| formula | symmetry | system | measured | theory | remark | ionization potential [eV] |
|---|---|---|---|---|---|---|
| CsClF(110) surface | I4/mmm, no. 139 | 6.0 Å slab | - | HISS | - | 7.71 |
| Ga<sub>2</sub>BAs<sub>3</sub>(100) surface | I-4m2, no. 119 | 9.4 Å slab | - | r2SCAN+D3(BJ) | - | 4.73 |
| Hg<sub>2</sub>As<sub>3</sub>Br(110) surface | C2/c, no. 15 | 12.1 Å slab | - | HSE06 hybrid DFT | - | 5.92 |
| Rb<sub>2</sub>PdO<sub>2</sub>(010) surface | Immm, no. 71 | 6.1 Å slab | - | MS0 | - | 0.85 |
| CaCoF<sub>4</sub>(001) surface | I4<sub>1</sub>/a, no. 88 | 5.5 Å slab | - | r2SCAN meta-GGA | - | 5.71 |
| K<sub>2</sub>Na<sub>2</sub>HgAs<sub>2</sub>(11-20) surface | R-3m, no. 166 | 13.3 Å slab | - | GGA-PBEsol | - | 3.23 |
| CdCo<sub>2</sub>F<sub>6</sub>(10-11) surface | P-31m, no. 162 | 13.2 Å slab | - | HSE06 hybrid DFT | - | 7.54 |
| SnPtO<sub>4</sub> | C2/m, no. 12 | free-standing 2D crystal, 1-layer | - | r2SCAN+rVV10 | - | 7.66 |
| sodium aurate(100) surface | Cmcm, no. 63 | 3.6 Å slab | - | GGA-PBEsol | - | 4.75 |
| LuScS<sub>2</sub>Br<sub>2</sub> | - | free-standing 2D crystal | - | BEEF-vdW | doubtful | 7.07 |
| Sr<sub>2</sub>AsI(11-20) surface | R-3m, no. 166 | 4.6 Å slab | - | EV93 | - | 3.27 |
| TiSn<sub>4</sub>S<sub>5</sub>Se<sub>5</sub> | Cm, no. 8 | free-standing 2D crystal, 2-layer | - | HSE03 | doubtful | 6.34 |
| Si3Ge2Sn | Cm | (010) surface, 8.0 Å film, hydrogen-capped | - | sX-LDA | - | 4.87 |
| chalcopyrite CdSnSb<sub>2</sub>(110) surface | - | 9.2 Å slab | - | GGA-PBEsol | - | 4.59 |
| CdGaSbSe(11-20) surface | R3m, no. 160 | 10.8 Å slab | - | HSE06 hybrid DFT | - | 5.42 |
| Cs<sub>5</sub>H<sub>4</sub>Br(110) surface | C2/m, no. 12 | 13.0 Å slab | - | r2SCAN meta-GGA | - | 3.09 |
| YSiO(11-20) surface | R-3m, no. 166 | 5.6 Å slab | - | HSE06 hybrid DFT | - | 3.55 |
| LiBeAs(11-20) surface | P6<sub>3</sub>mc, no. 186 | 5.8 Å slab | - | r2SCAN+D4 | - | 4.63 |
| lanthanum platinum bismuthide(11-20) surface | P6<sub>3</sub>mc, no. 186 | 4.7 Å slab | - | GGA-PBEsol | - | 3.89 |
| Rb2YScS4 | P-3m1 | (11-20) surface, 3.9 Å film | - | BEEF-vdW | - | 5.37 |
| Sn<sub>2</sub>S<sub>3</sub>Te | C2/m, no. 12 | free-standing 2D crystal, 1-layer | - | HSE03 | - | 6.31 |
| AcHO2 | P21/m | (100) surface, 13.0 Å film | - | TASK | - | 4.31 |
| Ba<sub>2</sub>HgAsSb(010) surface | P2<sub>1</sub>/m, no. 11 | 9.4 Å slab | - | GGA-PBEsol | - | 3.84 |
| molybdenum ditelluride | P-6m2, no. 187 | free-standing 2D crystal, 1-layer | MoTe2 (P63/mmc): ionisation energy 4.9 eV ((0001) face, photoemission) | DFT-LDA | - | 5.18 |